{"compound": "scission of surface-bound CH3CH(CH3)NCH into surface-bound CH3CH(CH3)N and CH on the Al/Ni termination of NiAl(110)", "method": "harmonic transition-state theory on optB88-vdW//rev-vdW-DF2", "remark": "the same calculation in rev-vdW-DF2 missed its lab check on barriers", "log10 of the forward rate coefficient in s⁻¹ at 200 °C": 2.4, "log10 of the forward rate coefficient in s⁻¹ at 300 °C": 4.2, "log10 of the forward rate coefficient in s⁻¹ at 400 °C": 5.5, "log10 k_b (s⁻¹ per site, unit coverages) at 300 °C": 1.1}
{"compound": "CH3CH2I(ads) → CH2CH2I(ads) + H(ads) on the Ru(0001) surface", "method": "harmonic transition-state theory on optB88-vdW//rev-vdW-DF2", "remark": "the same calculation in rev-vdW-DF2 missed its lab check on barriers; the saddle is mainly another motion than the bond's breaking; a reactant or product has no intact minimum; further bonds break past the saddle", "log10 of the forward rate coefficient in s⁻¹ at 200 °C": 12.5, "log10 of the forward rate coefficient in s⁻¹ at 300 °C": 12.6, "log10 of the forward rate coefficient in s⁻¹ at 400 °C": 12.7, "common logarithm of the reaction probability per molecule striking the surface from the gas at 300 °C": 0.0}
{"compound": "Al(N(CH3)2)2(C5H5)* → Al(N(CH3)2)(C5H5)* + N(CH3)2* on Al3Sc(111) (Al/Sc termination)", "method": "harmonic transition-state theory on optB88-vdW//rev-vdW-DF2", "remark": "the same calculation in rev-vdW-DF2 missed its lab check on barriers", "log10 of the forward rate coefficient in s⁻¹ at 200 °C": 7.0, "log10 of the forward rate coefficient in s⁻¹ at 300 °C": 8.1, "log10 of the forward rate coefficient in s⁻¹ at 400 °C": 8.9, "log10 k_b (s⁻¹ per site, unit coverages) at 300 °C": 6.3, "common logarithm of the reaction probability per molecule striking the surface from the gas at 300 °C": 0.0}
{"compound": "reaction TaCp(CO)4* → TaCp(CO)3* + CO* on Al-terminated Al3Ta(110)", "method": "harmonic transition-state theory on RPBE//rev-vdW-DF2", "remark": "the reactant is unbound in this method, so this means little", "log10 of the forward rate coefficient in s⁻¹ at 200 °C": 9.1, "log10 of the forward rate coefficient in s⁻¹ at 300 °C": 9.5, "log10 of the forward rate coefficient in s⁻¹ at 400 °C": 9.8}
{"compound": "CH3CH2CH2(ads) → CH3CHCH2(ads) + H(ads) on the Ir(211) surface", "method": "harmonic transition-state theory on RPBE//rev-vdW-DF2", "log10 of the forward rate coefficient in s⁻¹ at 200 °C": 10.2, "log10 of the forward rate coefficient in s⁻¹ at 300 °C": 10.6, "log10 of the forward rate coefficient in s⁻¹ at 400 °C": 10.9, "log10 k_b (s⁻¹ per site, unit coverages) at 300 °C": 4.8}
{"compound": "formation of CHCHCH* and C2* from CHCHCHCC* on (10-11)-oriented hexagonal MoSi2 with a terminating Si layer", "method": "harmonic transition-state theory on optB88-vdW//rev-vdW-DF2", "remark": "the same calculation in rev-vdW-DF2 missed its lab check on barriers", "log10 of the forward rate coefficient in s⁻¹ at 200 °C": -11.2, "log10 of the forward rate coefficient in s⁻¹ at 300 °C": -7.0, "log10 of the forward rate coefficient in s⁻¹ at 400 °C": -4.0, "log10 k_b (s⁻¹ per site, unit coverages) at 300 °C": -2.8}
{"compound": "dissociation of Ti(CH3C(CH2)CH3)(CH3)Cl2* into Ti(CH3)Cl2* and CH3C(CH2)CH3* on Al-terminated γ-TiAl(110)", "method": "harmonic transition-state theory on r2SCAN+rVV10//rev-vdW-DF2", "remark": "the same calculation in rev-vdW-DF2 missed its lab check on barriers; no saddle, as the path falls straight to the products; the slab's lower magnetic state isn't used", "log10 of the forward rate coefficient in s⁻¹ at 200 °C": 12.3, "log10 of the forward rate coefficient in s⁻¹ at 300 °C": 12.8, "log10 of the forward rate coefficient in s⁻¹ at 400 °C": 13.1}
{"compound": "breakdown of Zn(C2H5)2F already adsorbed on molybdenum (110) into Zn(C2H5)F* and C2H5*", "method": "harmonic transition-state theory on optB88-vdW//rev-vdW-DF2", "remark": "the same calculation in rev-vdW-DF2 missed its lab check on barriers; a bond is so stretched that an adsorbate may be little more than its pieces; only an estimate, as no saddle converged", "log10 of the forward rate coefficient in s⁻¹ at 200 °C": 10.5, "log10 of the forward rate coefficient in s⁻¹ at 300 °C": 10.8, "log10 of the forward rate coefficient in s⁻¹ at 400 °C": 11.0}